As measured, MnF3 (monoclinic, C2/c) has an ordered moment of 4 μB (for Mn, 4.2 K). When MnF3 (space group C2/c) (spins 90° spiral) is calculated with WC, the largest on-site spin moment is 3.549 μ_B and the energy relative to the ferromagnetically initialized state is 79.16 meV per Mn atom.